Simulation summary

## NaScBi2O6 (R3), Te substituting for Bi (site 1 of 2), 12.5% Te
r2SCAN results
length of lattice vector a: 5.593 Å
cell parameter along the c axis: 15.53 Å
avg. dopant–NN distance (6 neighbors): 1.955 Å
ΔV/V (per-atom volumes): -0.103 %

## ZnSr2O3 (#71)
PBEsol results
length of lattice vector a: 3.459 Å
cell parameter along the b axis: 3.972 Å
cell parameter along the c axis: 12.87 Å
ρ: 5.421 g/cm^3
average nearest-neighbor distance: 2.165 Å
average distance from Zn to its 4 nearest neighbors: 2.008 Å

## rock-salt gallium mononitride (#225), Sc atom occupying a Ga lattice site, 1 in 16
r2SCAN results
length of lattice vector a: 4.237 Å
avg. dopant–NN distance (6 neighbors): 2.184 Å
ΔV/V (per-atom volumes): 1.461 %

## BiIn2NaI6 (#146)
HSE06 results
length of lattice vector a: 8.503 Å
cell parameter along the c axis: 21.53 Å

## ordered GeSe0.5Te0.5 (#160)
r2SCAN+rVV10 results
length of lattice vector a: 4.051 Å
cell parameter along the c axis: 21.08 Å

## Be2Si2PAs3 (#5), Ge atom occupying an As lattice site (site 1 of 2), 6.67% Ge
r2SCAN results
length of lattice vector a: 11.72 Å
cell parameter along the b axis: 5.297 Å
cell parameter along the c axis: 5.276 Å
avg. dopant–NN distance (4 neighbors): 2.325 Å
ΔV/V (per-atom volumes): 0.124 %

## Ga2Rh3La (#191), Hg atom occupying a Ga lattice site, 5.56% Hg
r2SCAN results
length of lattice vector a: 5.636 Å
cell parameter along the c axis: 3.844 Å
avg. dopant–NN distance (6 neighbors): 2.660 Å
ΔV/V (per-atom volumes): 0.797 %

## A15 triniobium germanide, Ag atom occupying a Nb lattice site, 1 in 24
r2SCAN results
length of lattice vector a: 5.143 Å
avg. dopant–NN distance (14 neighbors): 3.030 Å
ΔV/V (per-atom volumes): -0.059 %

## ordered ZnS0.375Te0.625 (#6), Al atom occupying a Zn lattice site (site 6 of 8), 1 in 16
r2SCAN results
length of lattice vector a: 9.869 Å
cell parameter along the b axis: 4.172 Å
cell parameter along the c axis: 9.869 Å
avg. dopant–NN distance (4 neighbors): 2.531 Å
ΔV/V (per-atom volumes): 1.264 %

## AlGa2B2P5 (#8)
r2SCAN results
length of lattice vector a: 12.00 Å
cell parameter along the b axis: 3.563 Å
cell parameter along the c axis: 8.821 Å

## Rb2LiVS4 (Fddd), Ti substituting for V, 1 in 4
PBEsol results
length of lattice vector a: 5.774 Å
cell parameter along the b axis: 12.95 Å
cell parameter along the c axis: 23.29 Å
avg. dopant–NN distance (4 neighbors): 2.246 Å
ΔV/V (per-atom volumes): 0.625 %

## CoV10 (#12)
r2SCAN results
length of lattice vector a: 12.03 Å
cell parameter along the b axis: 4.214 Å
cell parameter along the c axis: 6.402 Å
ρ: 6.675 g/cm^3
average nearest-neighbor distance: 2.506 Å
β angle of the conventional unit cell: 119.4 degrees

## Sn6GaBa2 (#225), Ge atom occupying a Ga lattice site, 1 in 4
r2SCAN results
length of lattice vector a: 10.39 Å

## scandium oxide fluoride (#92), P atom occupying an O lattice site, 1 in 16
HSE06 results
length of lattice vector a: 4.965 Å
cell parameter along the c axis: 6.397 Å
avg. dopant–NN distance (3 neighbors): 2.446 Å
ΔV/V (per-atom volumes): 3.736 %

## Al3B3As4Sb2 (#156), Zn atom occupying an Al lattice site (site 3 of 3), 16.7% Zn
PBEsol results
length of lattice vector a: 3.745 Å
cell parameter along the c axis: 19.33 Å
avg. dopant–NN distance (4 neighbors): 2.394 Å
ΔV/V (per-atom volumes): -0.794 %

## WPd7 (I4/mmm), Au substituting for Pd (next to 8 Pd and 4 W), 1 in 28
r2SCAN results
length of lattice vector a: 3.937 Å
cell parameter along the c axis: 15.47 Å
avg. dopant–NN distance (12 neighbors): 2.752 Å
ΔV/V (per-atom volumes): 0.566 %